First-principles data

r²SCAN+rVV10 run on PrTeCl (P4/nmm), (101) surface, outermost layer Te, subsurface Cl finished: surface energy = 0.72 J m⁻²
HSE run on Li2W2O7 (P-1), zinc at the lithium position, 2i site at (0.14, 0.5, 0.77) (remark: further charges may be stable) finished: transition level ε(+/0) measured from the VBM = 4.11 eV, donor ionization energy (+/0) = 1.01 eV
HSE run on SrP7 (P21/c), (10-2) surface, ending in Sr over P, from the bulk band edges finished: electron affinity = 2.64 eV
HSE run on Tb3Cu3Sb4 (I-43d), Te on Sb's site (remark: further charges may be stable; 4f levels left out) finished: transition level ε(+/0) measured from the VBM = 0.58 eV, donor ionization energy (+/0) = 0.00 eV